First-principles data

BaZnO2(01-12)/CuGaO2(01-12) heterostructure / r2SCAN+rVV10 with HSE06 band edges / valence band offset (film relative to the substrate): -0.452 eV / conduction band offset (film relative to the substrate): 1.09 eV
monolayer YOI stacked on monolayer Bi2Se3 / HSE06 with r2SCAN's spin-orbit shift / theoretical Eg(bottom layer): 0.915 eV / theoretical Eg(top layer): 4.44 eV
ZnSiN2(010) on Bi2Te2Se(0001) / r2SCAN+rVV10 / work of interfacial separation: 0.430 J m-2 / minimum atom–atom distance between film and substrate: 2.82 angstrom / interface dipole Δ: 0.621 eV
NbSn on amorphous ZrO2 / r2SCAN (remark: a learned potential made the glass) / work function of the separated electrode: 4.28 eV / unrelaxed work of separation: 0.696 J m-2
Au(001)–ZrO2(110) (polar orthorhombic hafnia type) interface / r2SCAN+rVV10 with HSE06 band edges / n-type Schottky barrier height: 2.80 eV [measured: Au on ZrO2: Schottky barrier for electrons 3.5 eV (ALD film on (100) Si, internal photoemission)]
CoSi(110)/MoO3(100) Schottky contact / r2SCAN+rVV10 with HSE06 band edges (remark: this method failed a lab check: a barrier's change between two metals on one substrate) / n-type Schottky barrier height: 0.184 eV / p-type Schottky barrier height: 3.02 eV
HfO2(001) [Pbca] on RuGe(100) / r2SCAN+rVV10 / work of interfacial separation: 1.34 J m-2 / minimum atom–atom distance between film and substrate: 1.92 angstrom / interface dipole Δ: 0.264 eV
PtSb(10-10) on NiSi(001) / r2SCAN+rVV10 / work of interfacial separation: 1.84 J m-2 / minimum atom–atom distance between film and substrate: 2.35 angstrom / V_CPD: 0.0352 eV
AlInN2(100) [wurtzite (11-20)]/CdCN2(11-20) heterostructure / r2SCAN+rVV10 with HSE06 band edges / valence band offset (film relative to the substrate): 0.882 eV / conduction band offset (film relative to the substrate): -0.200 eV
CdS(10-10) with a Sb overlayer / r2SCAN with HSE06 band edges (remark: this method failed a lab check: a barrier's change between two contacts on one III–V crystal; this method failed a lab check: a barrier's change between two nitrides or other such compounds on Si or Ge) / n-type Schottky barrier height: 0.457 eV / p-type Schottky barrier height: 1.71 eV
Ag2F(01-11)/hexagonal ZnS(10-10) Schottky contact / r2SCAN+rVV10 with HSE06 band edges (remark: this method failed a lab check: a barrier's change between two metals on one substrate) / n-type Schottky barrier height: 2.00 eV / p-type Schottky barrier height: 1.44 eV
CoGe2(111) on Ir(100), lattice match 2 / r2SCAN+rVV10 / work of interfacial separation: 4.60 J m-2 / minimum atom–atom distance between film and substrate: 2.40 angstrom / V_CPD: -1.08 eV
Im-3m Na(110) on I4/mmm Mn3Ga(112) / r2SCAN+rVV10 / work of interfacial separation: 1.19 J m-2 / minimum atom–atom distance between film and substrate: 2.83 angstrom / V_CPD: -1.77 eV
Cu/Al2O3 interface / r2SCAN (remark: a learned potential made the glass; this method failed a lab check: effective work function on HfO₂) / metal gate effective work function: 4.11 eV
P4/mmm TiAl(110) on I4mm BaSrTi2O6(110) [perovskite (100)] / r2SCAN+rVV10 / minimum atom–atom distance between film and substrate: 1.99 angstrom / interface dipole Δ: 0.0628 eV
Nd(0001) on bcc W(110) / r2SCAN+rVV10 / work of interfacial separation: 3.27 J m-2 / minimum atom–atom distance between film and substrate: 2.91 angstrom / V_CPD: -1.60 eV